When cation-deficient wurtzite Zn0.67Mg0.33O with 4.17% of cation sites vacant to compensate Ti on 4.17% of cation sites (zero pressure, one Zn28Mg16Ti2O48 SQS) is calculated with r2SCAN+rVV10 (remark: the cell is held, and may deform if free), the mean basal-plane Born effective charge of O (⊥ c) is -1.96 e and the average Born effective charge of O along the c axis is -2.07 e.